Task: estimate the r2SCAN meta-GGA result for AuCsO2 [Cmcm].
Answer: ΔE for O2 release 1.50 eV per molecule and first-step weight loss due to O2 release 4.4 %